Simulation summary

Q: What does PET-MAD-S 1.6+D3(BJ) (machine-learned potential) give for Cs2RbKCl4 (space group P2/m)?
A: The bulk modulus is 17 GPa.

Task: estimate the DFT (PBEsol) result for Mg2SbAs3 (space group C2).
Answer: bulk modulus 36 GPa

Task: estimate the MACE-MPA-0 (machine-learned potential) result for RbYRuH6 (space group F-43m) (remark: doubtful: the cell is unstable against strain in DFT).
Answer: bulk modulus 59 GPa

Task: estimate the GFN1-xTB (tight binding) result for Al4P2AsSb (space group Pmm2).
Answer: bulk modulus 69 GPa